{"formula": "pristine TiN(100)", "case": "(1,3-cyclohexadiene)(p-cymene)ruthenium adsorbed on a full inhibitor layer of acetylacetone (enol) (bound by Hacac → C5H7O2* + ½ H2; 3.4 per nm²), less one molecule per cell,, 1.78 nm² periodic slab model", "xc": "rev-vdW-DF2//r2SCAN+rVV10", "remark": "not checked against measurements; its electronic state is in doubt", "molecular adsorption energy (negative if bound) [eV]": -0.53}
{"formula": "aminated monoclinic HfO2(001), with 3.8 bridging NH2 and 3.8 bridging OH per nm²", "case": "HfCl4 adsorbed on a full inhibitor layer of butanethiol (bound by BuSH + NH2* → C4H9S* + NH3; 3.8 per nm²), 1.06 nm² cell", "xc": "HSE06-D3(BJ)//r2SCAN+rVV10", "remark": "not checked against measurements; the slab has a lower form", "molecular adsorption energy (negative if bound) [eV]": -0.44}
{"formula": "clean Cu(111)", "case": "dicarbonyl(cyclopentadienyl)cobalt adsorbed on a full inhibitor layer of acetylacetone (enol) (bound by Hacac → C5H7O2* + ½ H2; 2.7 per nm²), less one molecule per cell,, 1.48 nm² periodic slab model", "xc": "optB88-vdW//r2SCAN+rVV10", "remark": "not checked against measurements; the inhibitors move aside, over an unknown barrier", "molecular adsorption energy (negative if bound) [eV]": -1.02}
{"formula": "bare NiAl(110)", "case": "MoO2Cl2 adsorbed on a full inhibitor layer of aniline (bound by aniline → C6H6N* + ½ H2; 4.3 per nm²), less one molecule per cell,, 0.92 nm² cell", "xc": "r2SCAN+rVV10", "remark": "not checked against measurements", "molecular adsorption energy (negative if bound) [eV]": -2.36}
{"formula": "clean Ru(0001)", "case": "HfCl4 adsorbed on a full inhibitor layer of 1-hexene (bound by BuCHCH2 → C6H11* + ½ H2; 4.4 per nm²), 1.57 nm² periodic slab model", "xc": "rev-vdW-DF2//r2SCAN+rVV10", "remark": "not checked against measurements", "molecular adsorption energy (negative if bound) [eV]": -0.42}
{"formula": "amorphous SiO2 with 4.1 OH/nm²", "case": "dicarbonyl(methylcyclopentadienyl)(nitrosyl)molybdenum adsorbed on a full inhibitor layer of acetic acid (bound by AcOH + OH* → C2H3O2* + H2O; 3.4 per nm²), less one molecule per cell,, 1.45 nm² periodic slab model", "xc": "ωB97M-V//r2SCAN+rVV10", "remark": "not checked against measurements; one patch of a glass that a learned potential made; the slab has a lower form", "molecular adsorption energy (negative if bound) [eV]": -0.86}
{"formula": "amorphous Si3N4 with 4.3 NH2 and 4.3 NH per nm², carrying the product of N-H* + Ru(dmpd)2 → N-Ru(dmpd)* + Hdmpd", "case": "H2 adsorbed, 1.16 nm² periodic slab model", "xc": "rev-vdW-DF2//r2SCAN+rVV10", "remark": "not checked against measurements; one patch of a glass that a learned potential made; the precursor's own reaction is doubtful; the slab has a lower form", "molecular adsorption energy (negative if bound) [eV]": -0.10}
{"formula": "hydroxylated hexagonal La2O3(0001) (10.0 OH/nm²)", "case": "MoCl5 adsorbed on a full inhibitor layer of aniline (bound by aniline + OH* → C6H6N* + H2O; 3.3 per nm²), less one molecule per cell,, 1.20 nm² periodic slab model", "xc": "HSE06-D3(BJ)//r2SCAN+rVV10", "remark": "not checked against measurements; the adsorbed precursor is ionized, so this holds only at about one per cell; the slab has a lower form; the surface has many forms, and lower ones may exist", "molecular adsorption energy (negative if bound) [eV]": -1.84}
{"formula": "OH-terminated wz-CoO(0001), 5.7 bridge-bonded OH per nm², a model for cobalt's native oxide", "case": "tricarbonyl(trimethylenemethane)ruthenium adsorbed on a full inhibitor layer of 3-hexyne (bound by hexyne + H* → C6H11*; 2.8 per nm²), less one molecule per cell,, 1.40 nm² periodic slab model", "xc": "rev-vdW-DF2//r2SCAN+rVV10", "remark": "not checked against measurements; this method nearly closes the oxide's gap", "molecular adsorption energy (negative if bound) [eV]": -0.47}
{"formula": "clean W(110)", "case": "MoF6 adsorbed on a full inhibitor layer of ethanol (bound by EtOH → C2H5O* + ½ H2; 6.7 per nm²), 1.48 nm² periodic slab model", "xc": "rev-vdW-DF2//r2SCAN+rVV10", "remark": "not checked against measurements; it binds more strongly between the inhibitors; the adsorbed precursor is ionized, so this holds only at about one per cell", "molecular adsorption energy (negative if bound) [eV]": -1.59}
{"formula": "dimerized Si(100)-(2×1) slab bearing one NH2 per dimer along one side of the row and one H per dimer along the other", "case": "MoCl5 adsorbed on a full inhibitor layer of butanethiol (bound by BuSH + NH2* → C4H9S* + NH3; 3.4 per nm²), less one molecule per cell,, 1.18 nm² periodic slab model", "xc": "rev-vdW-DF2//r2SCAN+rVV10", "remark": "not checked against measurements", "molecular adsorption energy (negative if bound) [eV]": -1.12}
{"formula": "amorphous Al2O3 slab terminated by 7.2 F per nm²", "case": "HfCl4 adsorbed on a full inhibitor layer of (dimethylamino)trimethylsilane (bound by SiMe3(NMe2) → SiMe3(NMe2)*; 0.9 per nm²), 1.11 nm² periodic slab model", "xc": "ωB97M-V//r2SCAN+rVV10", "remark": "not checked against measurements; includes a rearrangement of the surface; one patch of a glass that a learned potential made; the slab has a lower form", "molecular adsorption energy (negative if bound) [eV]": -1.54}
{"formula": "bare cubic TaN(100), distorted", "case": "tetrakis(dimethylamido)hafnium adsorbed on a full inhibitor layer of 3-hexyne (bound by hexyne → C6H9* + ½ H2; 3.2 per nm²), 1.54 nm² cell", "xc": "rev-vdW-DF2//r2SCAN+rVV10", "remark": "not checked against measurements; its electronic state is in doubt; the ideal slab's distortion is peculiar to this cell", "molecular adsorption energy (negative if bound) [eV]": -0.69}
{"formula": "Mo(110) with a (2×1) array of threefold-coordinated O adatoms at a coverage of 0.5 ML", "case": "tetrakis(dimethylamido)hafnium adsorbed on a full inhibitor layer of butanethiol (bound by BuSH → C4H9S* + ½ H2; 5.0 per nm²), less one molecule per cell,, 1.82 nm² periodic slab model", "xc": "r2SCAN+rVV10", "remark": "not checked against measurements; the reference layer relaxed to a lower form", "molecular adsorption energy (negative if bound) [eV]": -0.72}
{"formula": "AlN(0001), with NH2 on three in four of the top Al atoms and NH3 on the rest, carrying the product of N-H* + Ru(EtCp)(NC4H4) → N-Ru(EtCp)* + pyrrole", "case": "H2 adsorbed, 1.00 nm² periodic slab model", "xc": "optB88-vdW//r2SCAN+rVV10", "remark": "not checked against measurements; the polar slab has an unscreened field; the precursor's own reaction is doubtful", "molecular adsorption energy (negative if bound) [eV]": -0.11}
{"formula": "disordered RuO2 on Ru(0001) with an OH density of 3.8 nm⁻² (ruthenium native-oxide model)", "case": "HfCl4 adsorbed on a full inhibitor layer of pyridine (bound by pyridine → pyridine*; 1.9 per nm²), less one molecule per cell,, 1.57 nm² periodic slab model", "xc": "rev-vdW-DF2//r2SCAN+rVV10", "remark": "not checked against measurements; a better pose may have been missed; its electronic state is in doubt; one patch of a glass that a learned potential made", "molecular adsorption energy (negative if bound) [eV]": -2.31}